Simulation summary

Within AM05, Tl3InSc4O8 [Pm] (remark: doubtful: it includes the strain energy of another functional's geometry) is found to have a ΔE_mix vs. Ima2 TlScO2 and Ima2 InScO2 of -0.072 meV/atom.

Sc4In3TlO8 [Pm] was studied in DFT (PBEsol), where its ΔE_mix vs. Ima2 TlScO2 and Ima2 InScO2 equals -0.377 meV/atom.